Simulation summary

Crystal	Symmetry	Theory	Total magnetic moment per atom [μB/atom]
TlPbPS4	Pnma	r2SCAN+rVV10	0.00
MnNiAs	Pnma	DFT (r2SCAN)	1.33
KNiF4	P21/c	r2SCAN+rVV10	0.17
FeSbO4	P2/c, #13	r2SCAN+U	0.00